Simulation summary

La$_2$Pt$_2$Pd$_4$B (space group I4/mmm), Zn$_\text{Pt}$, sublattice concentration 1/8
functional: MACE-MPA-0 (machine-learned potential)
substitution energy E$_{sub}$: 1.61 eV

ordered ZrS$_{0.4}$Se$_{1.6}$ (space group P$\bar{1}$), Bi$_\text{S}$, sublattice concentration 1/4
functional: rVV10
substitution energy E$_{sub}$: 3.12 eV

NpPd2Ge2 (space group I4/mmm), (100) surface, 6.2 Å film
functional: DFT-r2SCAN
net spin moment: 0.89 μB/atom

VMoRu (space group P4/nmm), (100) surface, 4.5 Å film
functional: BEEF-vdW
remark: doubtful
DOS near E$_F$ (about ±0.2 eV): 1.403 states/eV per atom

NaAuO$_2$ (sodium aurate) (space group Cmcm), v$_\text{Au}^{0}$, relative to the pure elements, supercell of 48 atoms
functional: vdW-DF2
remark: doubtful: it includes the strain energy of another functional's geometry
defect formation energy: 2.20 eV

Hg$_3$S$_2$Se (11$\bar{2}$0) surface (space group P3m1), film thickness 4.2 Å
functional: DFT-HSE06
ionisation energy: 5.98 eV

Pb$_7$S$_5$Se$_2$ (space group R$\bar{3}$m), v$_\text{Pb}^{0}$ (site 3 of 4), relative to the pure elements, supercell of 42 atoms
functional: PET-OMAD-S (machine-learned potential)
defect formation energy: 1.52 eV

UNiSb$_2$ (100) surface (space group P4/nmm), film thickness 8.6 Å
functional: vdW-DF2
workfunction: 4.34 eV